Calculated properties

Q: What does DFT-r2SCAN give for cubic BaCl2 (Fm-3m)?
A: The B0 is 32 GPa.
In experiments on BaCl2 (Pnma), the bulk modulus is 47.2 GPa.

Task: estimate the DFT-PBE result for ordered Cd0.25Mg0.25Zn0.5S (P-42m).
Answer: formation energy per atom -0.90 eV per atom